monoclinic ZrO2 [No. 14], F-on-O substitution, charge 0, spin 1/2, on the O site with 3 Zr at a mean 2.09 Å, about C1 symmetry, nucleus: Zr with 7 O at 2.06 to 2.25 Å, 3.41 Å from the atom with the most spin; r2SCAN on HSE06 geometries (remark: hardly checked against measurements for such a metal; much of the isotropic part may be the PAW potential's error; the isotropic part is numerically unsure by about 3 MHz; the orbital term is left out, and may be large; the isotropic part lacks core polarization; in a test radical the isotropic part was over 25% off the all-electron value); isotropic ⁹¹Zr hyperfine coupling a: -3.26 MHz
bare Cu(111), ordered monolayer of the carboxylic acid C13H10O2 (R-COOH → RCOO* + ½ H2, R = biphenyl-4-yl), 3.64 molecules per nm², 1 per cell; rev-vdW-DF2; mean number of bonds to the surface: 2 per molecule; mean bond length from the molecule's O to the surface's Cu: 2.01 Å
β-Si3N4(0001) with 6.0 OH and 6.0 NH per nm², etch step (*N)2(*NH)SiF + HF(g) + H2O(g) → (*N)(*NH)SiF2 + *NH + H2O(g) (HF breaking the Si-N back bond (to *N), with H2O as the proton's relay), 1.50 nm² cell; rev-vdW-DF2//r2SCAN+rVV10 (remark: not checked against measurements; a better way to the gas may need less; the surface is metastable, as it has a lower form); desorption energy of the gaseous product: 0.48 eV
hafnium ad-atom on a single freestanding sheet of 2H-phase WSe2; r2SCAN+rVV10+SOC (remark: such values missed their lab check); transition level above valence band (+2/+1): -0.85 eV; transition level below conduction band (+2/+1): 2.26 eV; transition level relative to the vacuum level (+2/+1): -5.94 eV
the gas-phase dissociation BCl2(OPh) → BCl(OPh) + Cl; r2SCAN-D4//ωB97X-D3(BJ) (remark: not checked against measurements); bond dissociation energy at 0 K: 5.01 eV
interfacial P in the Rh(111)/N-TiN(111) coincidence interface (N-terminated TiN), areal solute density 1/1.00 nm⁻², commensurate 16:13 surface cells, θ = 13.9°, ε(TiN) = -0.4%, -0.4%; RPBE (remark: not checked against measurements; an idealized interface, with no sites tried inside the TiN); segregation energy from a substitutional site in bulk Rh (negative if bound) (most stable site): -1.12 eV
gaseous Bi(NH2)3, name: triamidobismuth; ωB97M-V//ωB97X-D3(BJ); N 2p share of the orbital emptied by vertical ionization: 75 %; Bi 6p share of the orbital emptied by vertical ionization: 14 %; Bi 6s share of the orbital emptied by vertical ionization: 7 %; root-mean-square radius of the orbital emptied by vertical ionization: 2.1 Å
H-terminated 4H-SiC(000-1) with bilayer steps, reaction SiH4(g) + H* → SiH3* + H2(g) (exchange with a surface group; the molecule's Si atom gives one of its own H atoms to the leaving group, and takes the surface's) at a surface Si atom at a step's edge, in-plane supercell area 2.62 nm²; ωB97M-V//r2SCAN+rVV10 with a CCSD(T) cluster correction (remark: not checked against measurements); activation barrier (from the adsorbed state): 2.54 eV; transition-state energy (relative to the separated reactants): 2.29 eV; reverse barrier (from the adsorbed products): 2.10 eV; overall barrier (largest rise from any state to a later one, desorption included): 2.54 eV
amorphous In-Ga-Zn-O (In:Ga:Zn = 3:1:2), Zn atom (bonded to 4 O; 3.63 Å from the defect) at an O vacancy holding two H (charge +2; as one H on metal and a hydroxyl; the missing O was bonded to 2 In and 1 Ga; nearest metals In at 2.1 Å, In at 2.4 Å, Ga at 2.4 Å, Ga at 3.2 Å and Zn at 3.5 Å); r2SCAN (remark: not checked against measurements; a learned potential made the glass; without the cell's charged background, about 0.2 eV higher per unit of positive charge; with the core hole its sign may differ); initial-state Zn 1s binding-energy shift (relative to its element's mean in the defect-free film): 0.06 eV; initial-state Zn 1s binding-energy shift (relative to the same atom without the defect): -0.05 eV
α-Al2O3 [No. 167], Cr-on-Al substitution, charge 0, spin 3/2, about C3 symmetry, nucleus: Al with 6 O at 1.85 to 1.97 Å, 2.8 Å from the atom with the most spin, mean of 3 alike; HSE06; quadrupole coupling eQVzz/h of ²⁷Al: 1.62 MHz; field-gradient asymmetry η: 0.68; net spin on the atom (in its Voronoi cell): 0.002 electrons; net s spin on the atom (in its PAW sphere): 0.001 electrons
substitutional Cl at a top-layer Si site of the Si-terminated C54-TiSi2(111) surface, lattice parameters a < b < c, Cl moves off the lattice site on relaxation; BEEF-vdW on rescaled rev-vdW-DF2 geometries (remark: the same calculation in rev-vdW-DF2 missed its lab check on pure metals; the clean surface is partly reconstructed); substitution energy (Cl taken from gaseous HCl minus ½ H2, Si returned to solid Si): -0.97 eV; segregation energy (from the like site 4.4 Å deep, negative if this site is favored): -3.37 eV
hydroxylated monoclinic HfO2(-111), with 2.3 terminal OH and 2.3 bridging OH per nm², intact adsorbed NMe3, coverage 0.76 per nm²; r2SCAN on r2SCAN+rVV10 geometries; shift of the vacuum level by the adsorbate (relative to the adsorbate-free surface): -0.59 eV
a-InGaZnO4 at a low density of 4.75 g/cm³, O atom (bonded to 2 In and 1 Ga; 3.42 Å from the defect) at an O vacancy holding one H (charge -1; as H on metal; the missing O was bonded to 2 In, 1 Ga and 1 Zn; nearest metals Ga at 1.7 Å, Zn at 2.6 Å, In at 2.6 Å, In at 3.0 Å and Zn at 3.4 Å); r2SCAN (remark: not checked against measurements; a learned potential made the glass; it may ionize in a larger cell; metals trap two of the electrons, and in HSE06 such forms are almost never as stable as charge +1; includes a lasting rearrangement of the glass; without the cell's charged background, about 0.2 eV higher per unit of positive charge; with the core hole its sign may differ); initial-state O 1s binding-energy shift (relative to its element's mean in the defect-free film): -0.09 eV; initial-state O 1s binding-energy shift (relative to the same atom without the defect): -0.41 eV
the reactant complex of the gas-phase reaction Ru(C2H5)Cp(CO) + Si(NH2)4 → RuH(NHSi(NH2)3)(C2H5)Cp(CO), singlet; second reactant: a molecular model of an amino group; surface modeled: silicon nitride; ωB97X-D3(BJ); entropy at 298 K and 1 bar relative to the separated reactants: -173.8 J/(mol K); total Hirshfeld charge on the first reactant's atoms: -0.17 e
Si, Sc at an interstitial site, defect charge of +3; r2SCAN (remark: such values missed their lab check; one k-point can split like atoms by about 0.3 eV; the frozen core may make Si's shifts 10 to 20% too large); initial-state Si 2p binding-energy shift from the perfect crystal (mean over 4 atoms 2.5 Å from the defect's centre): 1.53 eV; initial-state Si 2p binding-energy shift from the perfect crystal (mean over 6 atoms 2.8 Å from the defect's centre): 1.28 eV; initial-state Si 2p binding-energy shift from the perfect crystal (mean over 5 atoms 4.6 Å from the defect's centre): 0.77 eV
transition state in the aqueous cleavage of the Si-H bond of Si(SiH3)3-H (a cluster model of silicon) by F⁻, 3 further explicit waters, etchant at 1 mol/L, direct path with no adduct; at this point: Si-F forms, Si-H breaks and H transfer; B3LYP-D4/C-PCM; Si-H distance (bond to the leaving group): 2.386 Å; magnitude of the imaginary frequency: 147 cm-1; Si-F distance (forming bond): 1.685 Å; angle between the forming bond and the bond to the leaving group: 172 degrees
amorphous In-Ga-Zn oxide (In:Ga:Zn = 1:3:6), Ga atom (with a share of the trapped electrons; neighbours O at 1.83, 1.86 and 2.04 Å; nearest metal Ga at 2.41 Å; 1.7 Å from the defect) at an O vacancy holding one H (charge -1; as H on metal; the missing O was bonded to 1 In, 2 Ga and 1 Zn; nearest metals Ga at 1.7 Å, Ga at 1.7 Å, Zn at 1.9 Å, In at 2.6 Å and Ga at 3.2 Å); r2SCAN (remark: such values missed their lab check; a learned potential made the glass; metals trap two of the electrons, and in HSE06 such forms are almost never as stable as charge +1); quadrupole coupling C_Q of ⁷¹Ga: 30.1 MHz; field-gradient asymmetry η: 0.55
(101)-oriented α-cristobalite SiO2 with a single-silanol surface concentration of 4.9 × 10¹⁴ cm⁻², surface O atom (bonded to Si, and to Si of the adsorbate; 0.1 Å above the adsorbate-free surface's top heavy atom) beside the adsorbed product of the step O-SiMe2(NMe2)* + H2O → O-SiMe(NMe2)(OH)* + CH4 (earlier: SiMe2(NMe2)2 binds at O-H and loses NMe2 as HNMe2), surface coverage 0.61 nm⁻²; PBEsol ΔSCF on r2SCAN+rVV10 geometries (remark: its lab check passed, but had no case like this; the product may have lower forms); core-level O 1s binding energy (from the vacuum level of the adsorbate-free surface, calibrated to one measured line): 537.79 eV; core-level O 1s binding-energy shift (relative to the substrate's own line): -0.15 eV
Ge in place of one Pt atom 2.3 Å below the Pt(111) surface; BEEF-vdW on rescaled rev-vdW-DF2 geometries (remark: the same calculation in rev-vdW-DF2 missed its lab check on pure metals); substitution energy (Ge taken from solid Ge, Pt returned to solid Pt): -0.99 eV; segregation energy (from the like site 4.6 Å deep, negative if this site is favored): -0.15 eV
pristine Ru(0001), surface Ru atom (bonded to 9 Ru, and to N of the adsorbate; 0.1 Å above the adsorbate-free surface's top heavy atom; one of 2 alike) beside intact adsorbed NH2, surface coverage 0.99 nm⁻²; r2SCAN+rVV10; shortest bond length Ru-Ru: 2.61 Å; longest bond length Ru-Ru: 2.73 Å; bond length Ru-N (to the adsorbate): 2.11 Å
the aqueous cleavage of the Si-N bond of Si(SiH3)(NH2)2-NHSiH3 (a cluster model of silicon-rich nitride) by HF with H3O⁺, 3 further explicit waters, etchant at 1 mol/L, its parts already together, associative path; PBE0-D3(BJ)/SMD//B3LYP-D4 (remark: this method missed its lab check); Gibbs energy of the fourth intermediate relative to the separated reactants (adduct, 25 °C): -108.9 kJ/mol; Gibbs energy of the fifth transition state relative to the separated reactants (Si-N breaks, 25 °C): -92.5 kJ/mol; Gibbs energy of the product complex relative to the separated reactants (25 °C): -125.8 kJ/mol
*CoH(PF3)2 → *Co(PF3)2 + *H on CoSi2(111) (Si-terminated); RPBE//rev-vdW-DF2 (remark: this method puts whole depositions too far uphill); reaction energy (each species adsorbed separately): -0.37 eV
AlN(10-10), with one F on each top Al and one H on each top N, after adsorbing 6.5 HF per nm², 0.93 nm² cell; r2SCAN+rVV10 (remark: a rebuilt layer, which a real surface needn't reach); mean Bader charge before the modification (lifted surface N bonded to 2 H of the added atoms): -2.09 e; mean Bader charge after the modification (lifted surface N bonded to 2 H of the added atoms): -1.24 e; mean length of the intact back bonds to Al before the modification (lifted surface N bonded to 2 H of the added atoms): 1.893 Å; mean length of the intact back bonds to Al after the modification (lifted surface N bonded to 2 H of the added atoms): 2.034 Å
gaseous Zn(dmae)2, name: bis(2-dimethylaminoethoxo)zinc; binary-encounter-Bethe (BEB) theory on Hartree-Fock orbitals with an ωB97M-V threshold (remark: not checked against measurements); total electron-impact ionization cross section at 70 eV: 29.4 Å²; total electron-impact ionization cross section at 100 eV: 29.5 Å²; total electron-impact ionization cross section at 200 eV: 24.6 Å²; total electron-impact ionization cross section at 500 eV: 15.1 Å²; total electron-impact ionization cross section at 1000 eV: 9.39 Å²